Simulation summary

Within DFT (r2SCAN), CoLaSi (P4/nmm, #129) is found to have a lowest zone-center optical phonon frequency (negative if imaginary) of 96.28 cm^-1.

Within DFT (r2SCAN), Pt2Al (Cmc21) is found to have a lowest zone-center optical phonon frequency (negative if imaginary) of 40.39 cm^-1.

AlB2N3 (P3m1, #156) (+1% (11-20) biaxial strain) was studied in DFT (r2SCAN), where its lowest zone-center optical phonon frequency (negative if imaginary) equals 247.7 cm^-1, its κ_l,avg (300 K) equals 90.28 W/(m·K), its lattice thermal conductivity perpendicular to the c axis at 300 K equals 99.01 W/(m·K), its lattice contribution to the c-axis thermal conductivity at 300 K equals 72.83 W/(m·K) and its mean phonon thermal conductivity κ_ph at 300 K, excluding phonon-isotope scattering equals 95.67 W/(m·K).

Within MACE-MPA-0 (machine-learned potential), Co2NbZr2 (Immm, #71) (+1.2% (001) biaxial strain) is found to have a lowest zone-center optical phonon frequency (negative if imaginary) of 90.37 cm^-1.

Within DFT (PBEsol), HfRuAl2 (F-43m) is found to have a lowest zone-center optical phonon frequency (negative if imaginary) of 151.3 cm^-1.

Ca6Te2Se3 (C2/m) was studied in MACE-MPA-0 (machine-learned potential), where its lowest zone-center optical phonon frequency (negative if imaginary) equals 51.56 cm^-1.

Y2CBr2 (R-3m) (+1.2% shear strain between [11-20] and [0001]) was studied in PET-MAD-S 1.6+D3(BJ) (machine-learned potential), where its lowest zone-center optical phonon frequency (negative if imaginary) equals 80.22 cm^-1.

Ga7P3As2Sb2 (R3m) was studied in GFN1-xTB (tight binding), where its lowest zone-center optical phonon frequency (negative if imaginary) equals 17.07 cm^-1.

HgRuZr2 (P4/mmm, #123) was studied in DFT (PBEsol), where its lowest zone-center optical phonon frequency (negative if imaginary) equals 80.38 cm^-1.

Within DFT (LDA), AgBrCaSe (R-3m, #166) (at the lattice parameters of CaAgSeI) is found to have a lowest zone-center optical phonon frequency (negative if imaginary) of 30.80 cm^-1.

ordered Zr0.25Ti0.75S2 (R-3m, #166) (P = 1.5 GPa) was studied in DFT (r2SCAN) (remark: doubtful), where its lowest zone-center optical phonon frequency (negative if imaginary) equals -86.45 cm^-1.

chalcopyrite As2CdSn (I-42d, #122) was studied in DFT (PBEsol) (remark: doubtful: differences from other cells or methods may come from unequal k-meshes, smearings or other settings), where its lowest zone-center optical phonon frequency (negative if imaginary) equals 40.07 cm^-1.